First-principles data

Formula, Symmetry, Theory, Remark, Largest lasting moment of a d shell in the paramagnet [μB], Largest instantaneous moment of a d shell [μB]
monoclinic MoGaO3, C2/c, PBEsol+DMFT, not the ground state, 2.779, 2.939
cubic V3Ir4Al8, Pm-3m, PBEsol+DMFT, -, 2.377, 2.812